With r2SCAN+rVV10 on r2SCAN geometries, we obtain for brittle cleavage along a (001) sheet of Se solutes occupying Si lattice sites in moly disilicide (MoSi2) (space group I4/mmm) (C11b-type structure, Se coverage 2.44 nm⁻² (1 per 4 in-plane primitive cells), neutral supercell, cut across a 1.33 Å interplanar gap, both faces Si-terminated) (remark: not checked against measurements) an E_seg per Se atom (bulk → relaxed cleavage surface, negative values weaken cohesion) of -2.91 eV, a relative change in relaxed cleavage energy compared with the pristine crystal of -20.7 % and a relaxed W_sep (total for the two surfaces) of 4.34 J m-2.